A Zn atom (bonded to 4 O; 3.66 Å from the defect) at an O vacancy (charge +2; the missing O was bonded to 2 In and 1 Ga; nearest metals In at 1.7 Å, Ga at 2.1 Å, In at 2.5 Å, Ga at 2.8 Å and Zn at 3.0 Å) in amorphous In-Ga-Zn oxide (In:Ga:Zn = 2:3:1) was studied in LAK on r2SCAN geometries (remark: such values missed their lab check; a learned potential made the glass; includes a lasting rearrangement of the glass), where its quadrupole coupling C_Q of ⁶⁷Zn equals 7.8 MHz.
A Zn atom (bonded to 4 O at 1.92 to 2.03 Å) (the lower in coupling of 2 such) in amorphous 5:1:6 indium-gallium-zinc oxide (pristine structure from quench run 6) was studied in r2SCAN with semicore states (remark: such values missed their lab check; a learned potential made the glass), where its quadrupole coupling C_Q of ⁶⁷Zn equals -19.7 MHz.
Within r²SCAN, a Zn atom (bonded to 4 O; 3.75 Å from the defect) at interstitial H (charge -1; as a hydroxyl; nearest metals Zn at 2.4 Å, Zn at 2.6 Å, Zn at 2.7 Å, Zn at 2.9 Å and Zn at 3.0 Å) in amorphous indium-zinc oxide (1:5 In:Zn) (remark: such values missed their lab check; a learned potential made the glass; it may ionize in a larger cell; metals trap two of the electrons, and in HSE06 such forms are almost never as stable as charge +1) is found to have a quadrupole coupling C_Q of ⁶⁷Zn of 22.8 MHz and a field-gradient asymmetry η of 0.14.
A Zn atom (bonded to 4 O; 3.59 Å from the defect) at an O vacancy (charge +2; the missing O was bonded to 3 Ga; nearest metals Ga at 1.5 Å, Ga at 2.0 Å, Ga at 2.8 Å, Ga at 3.0 Å and Ga at 3.4 Å) in amorphous gallium-zinc oxide (5:1 Ga:Zn) was studied in LAK on r2SCAN geometries (remark: such values missed their lab check; a learned potential made the glass; the sign means little, as η is near 1), where its quadrupole coupling C_Q of ⁶⁷Zn equals 8.8 MHz.
A Zn atom (with a share of the trapped electrons; neighbours O at 1.89 and 2.11 Å; nearest metal Zn at 2.40 Å; 4.18 Å from the defect) at interstitial H (charge -1; as a hydroxyl; nearest metals Zn at 2.3 Å, Zn at 2.3 Å, Ga at 2.4 Å, Zn at 2.4 Å and Zn at 2.6 Å) in amorphous Ga-Zn oxide (Ga:Zn = 1:5) was studied in r²SCAN (remark: such values missed their lab check; a learned potential made the glass; it may ionize in a larger cell; metals trap two of the electrons, and in HSE06 such forms are almost never as stable as charge +1; the sign means little, as η is near 1), where its quadrupole coupling C_Q of ⁶⁷Zn equals -42.2 MHz and its field-gradient asymmetry η equals 0.92.
A Zn atom (bonded to 4 O at 1.88 to 1.98 Å) in amorphous In-Zn oxide (In:Zn = 2:1) (defect-free, quenched sample 8) was studied in r2SCAN with semicore states (remark: such values missed their lab check; a learned potential made the glass; the sign means little, as η is near 1), where its quadrupole coupling C_Q of ⁶⁷Zn equals 15.5 MHz.
Within HSE06 on r2SCAN geometries, a Zn atom (bonded to 4 O; 3.41 Å from the defect) at an O vacancy holding two H (charge 0; as two H on metals; the missing O was bonded to 1 In and 3 Zn; nearest metals Zn at 1.9 Å, Zn at 2.0 Å, In at 2.1 Å, Zn at 2.7 Å and Zn at 2.9 Å) in amorphous indium-zinc oxide (1:2 In:Zn) (remark: such values missed their lab check; a learned potential made the glass) is found to have a quadrupole coupling C_Q of ⁶⁷Zn of 20.0 MHz.
Within HSE06 on r2SCAN geometries, a Zn atom (bonded to 5 O; 3.84 Å from the defect) at two interstitial H from a split H2 (charge 0; as one H on metal and a hydroxyl; the metals nearest to either H are Zn at 1.6 Å, Ga at 2.4 Å, Zn at 2.5 Å, Ga at 2.6 Å and Zn at 2.7 Å) in reduced-density amorphous InGaZnO4 (ρ = 5.53 g cm⁻³) (remark: such values missed their lab check; a learned potential made the glass) is found to have a quadrupole coupling C_Q of ⁶⁷Zn of -21.5 MHz.
Within HSE06 on r2SCAN geometries, a Zn atom (bonded to 4 O; 3.72 Å from the defect) at an O vacancy (charge 0; the missing O was bonded to 1 Ga and 2 Zn; nearest metals Zn at 1.3 Å, Ga at 1.6 Å, Zn at 2.2 Å, Zn at 3.4 Å and Ga at 3.4 Å) in amorphous gallium-zinc oxide (1:2 Ga:Zn) (remark: such values missed their lab check; a learned potential made the glass) is found to have a quadrupole coupling C_Q of ⁶⁷Zn of 32.9 MHz.
Within HSE06 on r2SCAN geometries, a Zn atom (bonded to 5 O; 2.80 Å from the defect) at interstitial H (charge +1; as a hydroxyl; nearest metals Ga at 2.4 Å, Ga at 2.8 Å, Ga at 2.8 Å, Zn at 2.8 Å and Ga at 2.9 Å) in amorphous 1:2:1 indium-gallium-zinc oxide (remark: such values missed their lab check; a learned potential made the glass; includes a lasting rearrangement of the glass; the sign means little, as η is near 1) is found to have a quadrupole coupling C_Q of ⁶⁷Zn of -7.5 MHz.
A Zn atom (bonded to 4 O at 1.93 to 2.04 Å) in amorphous indium-zinc oxide (1:1 In:Zn) (pristine structure from quench run 7) was studied in r2SCAN with semicore states (remark: such values missed their lab check; a learned potential made the glass), where its quadrupole coupling C_Q of ⁶⁷Zn equals 11.3 MHz.
Within r2SCAN with semicore states, a Zn atom (bonded to 4 O at 1.90 to 2.16 Å) in amorphous gallium-zinc oxide (2:1 Ga:Zn) (pristine structure from quench run 7) (remark: such values missed their lab check; a learned potential made the glass) is found to have a quadrupole coupling C_Q of ⁶⁷Zn of 28.4 MHz.
Within r2SCAN with semicore states, a Zn atom (bonded to 4 O at 1.95 to 2.06 Å) in amorphous gallium-zinc oxide (1:1 Ga:Zn) (pristine structure from quench run 3) (remark: such values missed their lab check; a learned potential made the glass) is found to have a quadrupole coupling C_Q of ⁶⁷Zn of 21.2 MHz.
A Zn atom (bonded to 4 O; 3.88 Å from the defect) at interstitial H (charge +1; as a hydroxyl; nearest metals Ga at 2.2 Å, Zn at 2.3 Å, Zn at 2.3 Å, Zn at 2.7 Å and Zn at 2.8 Å) in amorphous 1:3:6 indium-gallium-zinc oxide was studied in r²SCAN (remark: such values missed their lab check; a learned potential made the glass; includes a lasting rearrangement of the glass), where its quadrupole coupling C_Q of ⁶⁷Zn equals 39.3 MHz and its field-gradient asymmetry η equals 0.48.
Within HSE06 on r2SCAN geometries, a Zn atom (bonded to 4 O; 3.66 Å from the defect) at interstitial H (charge -1; as a hydroxyl; nearest metals Zn at 2.3 Å, Zn at 2.5 Å, Zn at 2.7 Å, In at 2.7 Å and In at 2.7 Å) in amorphous indium-zinc oxide (1:3 In:Zn) (remark: such values missed their lab check; a learned potential made the glass; it may ionize in a larger cell; metals trap two of the electrons, and in HSE06 such forms are almost never as stable as charge +1) is found to have a quadrupole coupling C_Q of ⁶⁷Zn of 11.2 MHz.
Within r2SCAN with semicore states, a Zn atom (bonded to 5 O at 2.01 to 2.27 Å) in amorphous 5:1:3 indium-gallium-zinc oxide (pristine structure from quench run 6) (remark: such values missed their lab check; a learned potential made the glass) is found to have a quadrupole coupling C_Q of ⁶⁷Zn of 11.2 MHz.
A Zn atom (bonded to 4 O; 3.98 Å from the defect) at an O vacancy (charge +2; the missing O was bonded to 3 In and 1 Zn; nearest metals In at 2.5 Å, In at 2.6 Å, Zn at 2.7 Å, In at 2.9 Å and In at 3.4 Å) in amorphous 3:1:1 indium-gallium-zinc oxide was studied in LAK on r2SCAN geometries (remark: such values missed their lab check; a learned potential made the glass), where its quadrupole coupling C_Q of ⁶⁷Zn equals 19.2 MHz.
A Zn atom (bonded to 4 O; 3.23 Å from the defect) at an O vacancy (charge +2; the missing O was bonded to 2 In and 2 Zn; nearest metals Zn at 2.3 Å, In at 2.3 Å, In at 2.3 Å, Zn at 2.8 Å and Zn at 3.2 Å) in amorphous 1:1:2 indium-gallium-zinc oxide was studied in HSE06 on r2SCAN geometries (remark: such values missed their lab check; a learned potential made the glass; the sign means little, as η is near 1), where its quadrupole coupling C_Q of ⁶⁷Zn equals -23.6 MHz.
Within HSE06 on r2SCAN geometries, a Zn atom (neighbours O at 1.95, 1.96 and 2.03 Å; H at 1.63 Å; nearest metal Ga at 2.90 Å; 1.63 Å from the defect) at an O vacancy holding one H (charge -1; as H on metal; the missing O was bonded to 1 In and 2 Zn; nearest metals Zn at 1.8 Å, Zn at 2.0 Å, In at 2.1 Å, In at 3.3 Å and Ga at 3.4 Å) in amorphous 3:1:2 indium-gallium-zinc oxide (remark: such values missed their lab check; a learned potential made the glass; it may ionize in a larger cell; metals trap two of the electrons, and in HSE06 such forms are almost never as stable as charge +1) is found to have a quadrupole coupling C_Q of ⁶⁷Zn of 9.6 MHz and a field-gradient asymmetry η of 0.53.
Within LAK on r2SCAN geometries, a Zn atom (bonded to 4 O; 3.25 Å from the defect) at an O vacancy (charge 0; the missing O was bonded to 2 In and 2 Zn; nearest metals In at 1.5 Å, Zn at 1.8 Å, Zn at 2.2 Å, Ga at 3.0 Å and In at 3.1 Å) in amorphous 1:1:4 indium-gallium-zinc oxide (remark: such values missed their lab check; a learned potential made the glass) is found to have a quadrupole coupling C_Q of ⁶⁷Zn of 40.1 MHz.
A Zn atom (bonded to 5 O; 2.85 Å from the defect) at interstitial H (charge -1; as H on metal; nearest metals In at 1.8 Å, In at 2.7 Å, Zn at 2.8 Å, Zn at 2.9 Å and Zn at 3.5 Å) in amorphous 2:1:1 indium-gallium-zinc oxide was studied in r²SCAN (remark: such values missed their lab check; a learned potential made the glass; usually not the lowest form at this charge), where its quadrupole coupling C_Q of ⁶⁷Zn equals -23.1 MHz and its field-gradient asymmetry η equals 0.75.
Within LAK on r2SCAN geometries, a Zn atom (bonded to 4 O; 3.35 Å from the defect) at an O vacancy (charge +2; the missing O was bonded to 1 In, 1 Ga and 2 Zn; nearest metals Ga at 1.9 Å, Zn at 2.3 Å, Zn at 2.3 Å, In at 2.8 Å and Zn at 3.4 Å) in amorphous 1:3:2 indium-gallium-zinc oxide (remark: such values missed their lab check; a learned potential made the glass) is found to have a quadrupole coupling C_Q of ⁶⁷Zn of -15.8 MHz.